{"formula": "the reaction cyclo[C(CHCH2)CHCHCHCH]* → cyclo[C(CHCH)CHCHCHCH]* + H* on Mo(110)", "xc": "rev-vdW-DF2", "C-H distance in the transition state (breaking bond) [Å]": 1.45, "magnitude of the transition state's imaginary frequency (rigid slab) [cm-1]": 891, "net Bader charge on the adsorbate in the transition state [e]": -1.78, "zero-point correction to the forward barrier [eV]": -0.14}
{"formula": "germanium-doped, cation-deficient GaN, hexagonal BN-like polymorph with planarity enforced, 18.8% dopant and 6.25% compensating vacancies on cation sites", "case": "stress-free, one quasi-random Ga36Ge9N48 cell", "xc": "HSE06 on r²SCAN+rVV10 geometries", "remark": "not checked against measurements", "highest filled level relative to the wurtzite phase's (aligned at the anions) [eV]": -0.03, "lowest empty level relative to the wurtzite phase's (aligned at the anions) [eV]": -0.10}
{"formula": "gas-phase electron-impact dissociative ionization e + SnCl4(OH2) → SnCl4⁺ + H2O + 2e", "xc": "r²SCAN-D4//ωB97X-D3(BJ)", "remark": "not checked against measurements", "thermochemical threshold energy at 0 K [eV]": 11.31}
{"formula": "the aqueous cleavage of the Si-O bond of Si(OSiH3)(OH)F-OSiH3 (a cluster model of SiO2) by HF with H3O⁺", "case": "3 further explicit waters, etchant at 1 mol/L, its parts already together, associative path", "xc": "DLPNO-CCSD(T)/CBS//B3LYP-D4 plus ωB97M-V/SMD solvation", "remark": "this method missed its lab check", "Gibbs energy of the product complex relative to the separated reactants (25 °C) [kJ/mol]": 22.7}
{"formula": "amorphous ternary oxide containing gallium and zinc in a mole ratio of 1 to 5", "case": "Zn atom (bonded to 4 O; 2.78 Å from the defect) at interstitial H (charge +1; as a hydroxyl; nearest metals Zn at 2.6 Å, Zn at 2.7 Å, Zn at 2.8 Å, Zn at 3.0 Å and Zn at 3.0 Å)", "xc": "HSE06 on r²SCAN geometries", "remark": "such values missed their lab check; a learned potential made the glass; includes a lasting rearrangement of the glass; the sign means little, as η is near 1", "quadrupole coupling C_Q of ⁶⁷Zn [MHz]": -23.7}
{"formula": "pristine W(110)", "case": "reaction Si2Cl6 → Si(SiCl3)Cl2* + Cl* at a full inhibitor layer of (dimethylamino)trimethylsilane (bound by SiMe3(NMe2) → SiC5H14N* + ½ H2; 2.0 per nm²), 1.48 nm² cell", "xc": "r²SCAN+rVV10", "remark": "not checked against measurements; from a constrained structure, not a true saddle; the inhibitors move aside, over an unknown barrier; the top may be a constrained point on the way into the layer", "transition-state energy (relative to the separated reactants) [eV]": 0.44, "shift of the transition-state energy by the inhibitor (inhibited less uninhibited surface, each at its best site) [eV]": 1.18}
{"formula": "gaseous YHCl2⁺", "case": "doublet, cation of: dichlorohydridoyttrium", "xc": "ωB97X-D3(BJ)", "Y-H distance [Å]": 2.722, "Y-Cl distance (center to ligand) [Å]": 2.340, "Cl-Y-Cl angle [degrees]": 115, "Cl-Y-H angle [degrees]": 97}
{"formula": "acid dissociation [CrO3(OH)]⁻ ⇌ [CrO4]²⁻ + H⁺ in aqueous solution", "xc": "r²SCAN-D4/SMD//B3LYP-D4 with 12 explicit outer waters", "remark": "the same calculation in ωB97M-V/SMD missed its lab check; the method's mean absolute error on like measurements is 2.6 log units", "pKa at 25 °C": 2.6}
{"formula": "bare RuAl (110) substrate", "case": "surface Al atom (bonded to 6 Ru and 3 Al, and to In of the adsorbate; 0.2 Å below the adsorbate-free surface's top heavy atom) beside intact adsorbed InMe3, coverage 1.00 per nm²", "xc": "r²SCAN on r²SCAN+rVV10 geometries", "remark": "at best metastable, as a reacted form is lower", "Bader charge of Al (ground state) [e]": 1.72, "Bader charge of Al (with the core hole, counting its charge) [e]": 0.24}
{"formula": "orthorhombic MoN", "sg": "Pnma", "case": "vacancy-mediated W diffusion, on Mo's site, paired with a vacancy of Mo, axes b < c < a", "xc": "PBEsol on r²SCAN geometries", "remark": "the same calculation in r2SCAN missed its lab check; the perfect host can distort, which makes this less sure", "activation energy of diffusion at a fixed vacancy concentration [eV]": 2.98}
{"formula": "amorphous 1:2:1 indium-gallium-zinc oxide", "case": "Zn atom (bonded to 4 O at 1.88 to 2.09 Å), defect-free, quenched sample 2", "xc": "LAK on r²SCAN geometries", "remark": "such values missed their lab check; a learned potential made the glass", "quadrupole coupling C_Q of ⁶⁷Zn [MHz]": 24.1}
{"formula": "B-Nb2O5", "sg": "C2/c", "case": "P on O's site, on the 4e site with 2 Nb neighbours at a mean 1.93 Å, in the growth that favours it most, with chemical potentials relative to the elements of -1 eV for P and -3.19 eV for O", "xc": "r²SCAN with HSE06 band edges + a polaron self-interaction correction", "remark": "not checked against measurements", "formation energy with Fermi level at valence band top (charge +4) [eV]": -9.12}
{"formula": "aqueous [CrO2F3(OH)]²⁻", "case": "distorted octahedral, singlet", "xc": "B3LYP-D4/C-PCM with no outer waters", "shortest bond length from Cr to F [Å]": 1.888, "longest bond length from Cr to F [Å]": 2.058, "shortest bond length from Cr to oxo [Å]": 1.582, "longest bond length from Cr to oxo [Å]": 1.590, "bond length from Cr to hydroxide [Å]": 1.861}
{"formula": "Pbcn HfO2 (100) slab in vacuum (6 cation layers)", "case": "indexed on a 4.9 × 5.7 × 5.2 Å cell, at -1.5% biaxial strain, bare", "xc": "r²SCAN+rVV10", "remark": "not checked against measurements; the k-mesh can miss a band edge", "electron affinity (from the bulk band edge, mean of both faces) [eV]": 2.46}
{"formula": "Al[MeC(NiPr)2]Cl2 adsorbed on AlNi-terminated NiAl(110)", "case": "iPr-amd: N,N'-diisopropylacetamidinate", "xc": "detailed balance with unit sticking on r²SCAN+rVV10//rev-vdW-DF2", "remark": "the same calculation in rev-vdW-DF2 missed its lab check on binding energies", "log10 of the desorption rate constant in s⁻¹ (200 °C)": 7.7, "log10 of the desorption rate constant in s⁻¹ (300 °C)": 9.8, "log10 of the desorption rate constant in s⁻¹ (400 °C)": 11.3}
{"formula": "low quartz (SiO2)", "case": "Cd_Si, net spin 1 μB at charge +1 and 0 μB at charge 0", "xc": "HSE06", "remark": "it has rearranged away from the named sites; the same atoms are lower as another defect; such values missed their lab check", "relaxation energy (charge +1, from the geometry of charge 0) [eV]": 1.14, "Huang Rhys factor (charge +1, from the geometry of charge 0)": 44, "effective phonon energy (charge +1, along the +1/0 configuration coordinate) [meV]": 19, "relaxation energy (charge 0, from the geometry of charge +1) [eV]": 1.59, "Huang Rhys factor (charge 0, from the geometry of charge +1)": 55, "effective phonon energy (charge 0, along the +1/0 configuration coordinate) [meV]": 24}
{"formula": "cubic Ge", "sg": "Fd-3m", "case": "1/6[11-2](111) slip, in the glide set, with 2×10²⁰ free holes per cm³", "xc": "HSE06 on r²SCAN geometries", "remark": "not checked against measurements; the cell has little or no gap", "unstable stacking fault energy (relaxed only along the normal) [mJ/m²]": 1674, "fault energy after the whole slip (relaxed only along the normal) [mJ/m²]": 65.7}
{"formula": "Si3N4", "case": "recoiling N atom, β-Si3N4 structure, on a threefold axis, bonded to 3 Si, 182-atom cell at 0 K, kicked along [-0.17 -0.01 0.19 -1], 70° from pointing at a bonded neighbour, on a line that passes 1.2 Å from the N atom 3.8 Å ahead, one trajectory after a recoil of 15.7 eV", "xc": "r2SCAN", "remark": "not checked against measurements", "energy stored in the relaxed damage [eV]": 8.39}
{"formula": "amorphous ternary oxide containing indium and zinc in a mole ratio of 1 to 1", "case": "Zn atom (bonded to 3 O; to 4 O without the defect; 1.66 Å from the defect) at an O vacancy (charge 0; the missing O was bonded to 2 In and 1 Zn; nearest metals Zn at 1.7 Å, In at 1.7 Å, In at 2.1 Å, In at 3.2 Å and In at 3.4 Å)", "xc": "r2SCAN", "remark": "not checked against measurements; a learned potential made the glass; with the core hole its sign may differ", "initial-state Zn 1s binding-energy shift (relative to its element's mean in the defect-free film) [eV]": 1.12, "initial-state Zn 1s binding-energy shift (relative to the same atom without the defect) [eV]": 1.02}
{"formula": "diamond cubic Si", "sg": "Fd-3m", "case": "Bi on Si's site next to interstitial N, charge +1, Cs symmetry, local vibrational mode: the 2nd highest of 3", "xc": "r2SCAN", "share of the mode's kinetic energy (on the defect's N)": 0.71, "share of the mode's kinetic energy (on a Si 1.73 Å from the defect's N)": 0.17, "share of the mode's kinetic energy (on a Si 1.74 Å from the defect's N)": 0.11, "angle of the motion from a ⟨100⟩ direction (for the defect's N) [degrees]": 26}
{"formula": "gas-phase InH3(PH3) fragmentation yielding InH3 and PH3", "xc": "PBE0-D3(BJ)//ωB97X-D3(BJ)", "remark": "not checked against measurements", "bond dissociation energy at 0 K [eV]": 0.44}
{"formula": "the gas-phase dissociative electron attachment e⁻ + AlMe(AsH3) → Al(AsH3) + CH3⁻", "xc": "r²SCAN-D4//ωB97X-D3(BJ)", "remark": "not checked against measurements", "thermochemical threshold energy at 0 K [eV]": 2.71}
{"formula": "melt-quenched amorphous InGaZnO4 (quench rate 270 K/ps)", "case": "nearest metal to an H on metal at an O vacancy holding one H (charge +1)", "xc": "r²SCAN ΔSCF", "remark": "not checked against measurements; a learned potential made the glass; some sites include a lasting rearrangement of the glass", "scatter (1σ) of the core-level Ga 2p binding-energy shift (over 14 sites where that is Ga) [eV]": 0.39, "scatter (1σ) of the core-level Zn 2p binding-energy shift (over 8 sites where that is Zn) [eV]": 0.37}
{"formula": "SiHF/IrSi(011), Si-terminated, axes b < a < c", "xc": "rev-vdW-DF2", "shortest bond from adsorbate Si to surface Ir [Å]": 2.34, "F-Si bond length within the adsorbate [Å]": 1.62, "Si-H bond length within the adsorbate [Å]": 1.50}